First-principles data

crystal	case	functional	W-O Wiberg bond order (bond to the leaving group)	intrinsic atomic orbital charge on the central W [e]	intrinsic atomic orbital charge on the leaving O [e]
the second transition state in the aqueous cleavage of the W-O bond of WO2(OH)-OWO2OH (a cluster model of WO3) by HO2⁻ (keeping its O-O bond)	3 further explicit waters, etchant at 1 mol/L, a path on which the metal first binds the new group; at this point: W-O breaks	ωB97M-V/SMD//B3LYP-D4	0.03	2.09	-0.83